Simulation summary

## La$_{2}$Cr$_{2}$Si$_{2}$N [C2/m]
r2SCAN + spin-orbit coupling results
orbital magnetic moment of chromium with spins along [−0.05 0 1]: -0.023 μ_B
orbital magnetic moment of chromium with spins along the b axis: -0.025 μ_B

## CeOs$_{4}$B$_{4}$ [P4$_{2}$/n]
DFT-r2SCAN results
EFG tensor eigenvalue V$_{zz}$ for Os: 17.8 ×10²¹ V/m²
η$_{Q}$(Os): 0.70
magnitude of the Os quadrupole coupling constant: 371 MHz
highest ν$_{NQR}$(Os): 200 MHz
η$_{Q}$(B): 0.52

## Rb$_{4}$UPu$_{3}$S$_{8}$ [R$\bar{3}$m]
r2SCAN+rVV10 results
magnetic polarization J: 0.46 T

## BaBiSbO$_{6}$ [P$\bar{3}$1c], cobalt at the bismuth position, in equilibrium with the host's decomposition products
r2SCAN with HSE06 band edges results
remark: further charges may be stable
formation energy in the +2 charge state with the Fermi level at the valence band maximum: 0.67 eV
formation energy in the +1 charge state with the Fermi level at the valence band maximum: 0.30 eV